Calculated properties

Crystal, Symmetry, Functional, Calculated band gap [eV]
NaCuMnS₂, "P3m1, #156", HSE06, 2.1
Lu₂OH₂I₂, "R3m, #160", HSE06, 3.0